{"formula": "+0.32%-strained Si with Ga concentration 2×10¹³ cm⁻³", "xc": "VASP (r2SCAN)", "binding energy (BE) [meV]": 43.2, "carrier freezeout temperature (Tfo) [K]": 53.2}
{"formula": "GaAs doped with germanium to a concentration of 1.2×10¹⁴ cm⁻³ at a strain of +0.44%", "xc": "effective-mass theory with HSE06 parameters and dopant level", "binding energy (BE) [meV]": 27.5, "⟨r²⟩^(1/2) [nm]": 3.51}
{"formula": "Mg-doped GaP (1×10¹⁵ cm⁻³) under +0.5% strain", "xc": "VASP (r2SCAN)", "binding energy (BE) [meV]": 45.5, "⟨r²⟩^(1/2) [nm]": 2.47}
{"formula": "Cd-doped InP (1×10¹⁵ cm⁻³) under +0.5% strain", "xc": "VASP (r2SCAN)", "binding energy (BE) [meV]": 43.3, "⟨r²⟩^(1/2) [nm]": 2.38}